First-principles data

Crystal & Space group & Functional & Result \\
\hline
CaY₃Ti₄O₁₂ & P1 & r2SCAN+U shifted to the HSE06 gap & index of refraction at 589 nm 2.00 \\
Rb(O₂)F₂ & P1̄ & r2SCAN+rVV10 shifted to the HSE06 gap & 589 nm refractive index along an indicatrix axis inclined at 42° to a 1.39; refractive index at 589 nm for light polarized at 40° to b 1.72; index of refraction at 589 nm for light polarized 37° from the c-axis 4.44 \\
YVO₃ & P2₁/c & r2SCAN+U shifted to the HSE06 gap & b-axis refractive index at 589 nm 2.17; index of refraction at 589 nm for light polarized 3° from the c-axis 2.18; refractive index nearly perpendicular to (100) at a wavelength of 589 nm 2.35 \\
Cs₆Br₅ & C2/m & r2SCAN+rVV10 shifted to the HSE06 gap & 589 nm refractive index along an indicatrix axis inclined at 24° to a 1.19; b-axis refractive index at 589 nm 1.22; index of refraction at 589 nm for light polarized 44° from the c-axis 1.36 \\
Tl₂VIBr₅ & Imm2 & r2SCAN+U+rVV10 shifted to the HSE06 gap & n (E ∥ a, λ = 589 nm) 3.31; b-axis refractive index at 589 nm 2.81; refractive index along the c axis at 589 nm 2.49 \\
CeCl₂F & C2/c & r2SCAN+U shifted to the HSE06 gap & b-axis refractive index at 589 nm 1.69; index of refraction at 589 nm for light polarized 10° from the c-axis 1.71; refractive index nearly perpendicular to (100) at a wavelength of 589 nm 1.76 \\
AuS₂Cl₂ & P1̄ & r2SCAN+rVV10 shifted to the HSE06 gap & index of refraction at 589 nm 2.36 \\
AgCdO₂ & C2/m & r2SCAN shifted to the HSE06 gap & index of refraction at 589 nm 2.15 \\
SrAsSe2F & P4/nmm & r2SCAN+rVV10 shifted to the HSE06 gap & index of refraction at 589 nm 1.74 \\
Nb₂Br₈Cl & P1̄ & r2SCAN+rVV10 shifted to the HSE06 gap & index of refraction at 589 nm for light polarized 40° from the c-axis 1.89; refractive index at 589 nm for light polarized at 47° to b 2.43; 589 nm refractive index along an indicatrix axis inclined at 34° to a 2.89 \\
Ag₃IO₆ & C2/m & r2SCAN shifted to the HSE06 gap & index of refraction at 589 nm 1.61 \\
AgCuCl₄ & C2/c & r2SCAN+rVV10 shifted to the HSE06 gap & index of refraction at 589 nm 1.71 \\